DFT results

According to ωB97M-V//r2SCAN+rVV10, tricarbonyl(2,3-dimethylbutadiene)ruthenium adsorbed on a full inhibitor layer of acetic acid (bound by AcOH + NH2* → C2H3O2* + NH3; 4.3 per nm²), less one molecule per cell, on amorphous Si3N4 surface with 4.3 NH2 nm⁻² and 4.3 NH nm⁻² (in-plane cell area 1.16 nm²) (remark: not checked against measurements; one patch of a glass that a learned potential made; the slab has a lower form) has a molecular adsorption energy (negative if bound) of -0.82 eV. At the LAK on r2SCAN geometries level, heavily gallium-doped SiGe (F-43m, 1.5×10²¹ dopant atoms/cm³ on 6.25% of the germanium sites) (chemically ordered alloy, periodic neutral impurities, r2SCAN lattice of the undoped host, spin-orbit coupling neglected) (remark: not checked against measurements) shows a band velocity relative to the undoped band's (corrected for the array's band folding, at the Fermi surface) of 1, a spectral weight kept by the unfolded band (at the Fermi surface) of 85 %, a share of the band on Ga (at the Fermi surface) of 8.1 % and a share of the band on the replaced atom before doping (at the Fermi surface) of 3.7 %. At the r2SCAN meta-GGA level, polar Pca2₁ HfO2 containing Ca on 6.25% of cation sites together with compensating O-site vacancies on 3.12% of O sites (film orientation (001), 0% biaxial strain, Hf30Ca2O62 simulation cell, one quasi-random structure) (remark: not checked against measurements) shows a mean static permittivity (at fixed strain) of 21.3, a static permittivity normal to the film (at fixed strain) of 22.6, a mean optical permittivity of 4.58, a static permittivity along the long axis a (at fixed strain) of 19.2, a static permittivity along b (at fixed strain) of 22.1 and a static permittivity along the polar axis c (at fixed strain) of 22.6. According to DD-PBE0 on HSE06 geometries, Si replacing Hf in polar orthorhombic hafnia (space group Pca21, no. 29) (spin-1/2 center with charge -1 and roughly C1 symmetry) (remark: the electron may be partly the host's own) has a net spin on all the Hf atoms of 0.05 electrons, a net spin on all the O atoms of 0.35 electrons and a net spin on all the Si atoms of 0.60 electrons.